DFT results

In3GaSe3S (Cm), two-dimensional crystal, 1L | LDA | mean electron mass: 0.20 m_e
Al4B4N4SbAs3 (P-6m2) | PBE+D3(BJ) | mean electron mass: 0.22 m_e